First-principles data

r2SCAN gives near-interface W_Ga plus H in an a-HfO₂/a-InGaZnO₄ stack (6.1 Å into the amorphous InGaZnO4 from interface 1) (remark: one site in one model; includes a wider rearrangement of the stack; an unsure charge correction; not checked against measurements) a binding energy (positive if bound) relative to interstitial H 5.8 Å into the amorphous InGaZnO4 (Fermi level at the VBM of amorphous InGaZnO4) of -0.24 eV, a binding energy (positive if bound) relative to interstitial H 5.8 Å into the amorphous InGaZnO4 (Fermi level at mid-gap of amorphous InGaZnO4) of -0.24 eV and a binding energy (positive if bound) relative to interstitial H 5.8 Å into the amorphous InGaZnO4 (Fermi level at the CBM of amorphous InGaZnO4) of -0.24 eV.